Computed values

Compound & Space group & Functional & Result \\
\hline
Ru$_{5}$Al$_{4}$Ge & P4/mmm & DFT (r2SCAN) & minimum unscreened ħω_p over polarizations 6.36 eV; lowest bulk plasmon energy 23.10 eV; width of the hyperbolic region 0.00 eV \\
NbMoB$_{3}$ & Cmcm & DFT (r2SCAN) & minimum unscreened ħω_p over polarizations 3.63 eV; lowest bulk plasmon energy 23.72 eV \\
CuIr$_5$Mg$_2$B$_2$ & P4/mbm & DFT (r2SCAN) & minimum unscreened ħω_p over polarizations 2.86 eV; lowest bulk plasmon energy 17.77 eV \\
Os & P63/mmc & DFT (r2SCAN) & minimum unscreened ħω_p over polarizations 8.08 eV; lowest bulk plasmon energy 14.01 eV; width of the hyperbolic region 0.25 eV \\
Ru6Al5As & Immm & DFT (r2SCAN) & minimum unscreened ħω_p over polarizations 5.08 eV; lowest bulk plasmon energy 23.19 eV; width of the hyperbolic region 0.00 eV \\
Ta$_{5}$W$_{4}$ & I4/mmm & DFT (r2SCAN) & minimum unscreened ħω_p over polarizations 5.40 eV \\
Pt$_{3}$B & P222$_{1}$ & DFT (r2SCAN) & minimum unscreened ħω_p over polarizations 3.81 eV; lowest bulk plasmon energy 22.80 eV \\
TiPt$_{5}$Si & P4/mmm & DFT (r2SCAN) & minimum unscreened ħω_p over polarizations 2.78 eV; lowest bulk plasmon energy 22.98 eV; width of the hyperbolic region 0.00 eV \\
Pd$_{6}$PtIn & C2/m & DFT (r2SCAN) & minimum unscreened ħω_p over polarizations 3.70 eV; lowest bulk plasmon energy 21.86 eV \\
Ni$_{3}$Ir$_{2}$ & R-3m & DFT (r2SCAN) & minimum unscreened ħω_p over polarizations 5.30 eV; lowest bulk plasmon energy 21.58 eV \\
4H-barium rhodate & P6$_{3}$/mmc & DFT (r2SCAN) & minimum unscreened ħω_p over polarizations 1.12 eV; lowest bulk plasmon energy 22.42 eV; width of the hyperbolic region 0.00 eV \\
W$_{2}$AlB$_{2}$ & P4/mbm & DFT (r2SCAN) & minimum unscreened ħω_p over polarizations 3.82 eV \\
Ir3GaAl2 & P4/mmm & DFT (r2SCAN) & minimum unscreened ħω_p over polarizations 4.23 eV; lowest bulk plasmon energy 19.76 eV; width of the hyperbolic region 0.00 eV \\
Cr$_{5}$B$_{2}$P & I4/mcm & DFT (r2SCAN) & minimum unscreened ħω_p over polarizations 2.70 eV; lowest bulk plasmon energy 23.58 eV; width of the hyperbolic region 0.00 eV \\
molybdenum hemicarbide & Pnnm & DFT (r2SCAN) & minimum unscreened ħω_p over polarizations 5.32 eV; lowest bulk plasmon energy 23.37 eV \\